Computed values

Nb₃SeTe₇W (space group Cm) | HSEsol | DOS near EF (about ±0.4 eV) 0.514 states/eV per atom